First-principles data

| formula | space group | case | functional | mass per unit volume [g/cm3] | E_coh [eV/atom] | N(EF) [per eV per atom] |
|---|---|---|---|---|---|---|
| Ta2Te3 | C2/m, no. 12 | treated as non-magnetic | r2SCAN+rVV10 | 9.34 | 5.26 | 0.318 |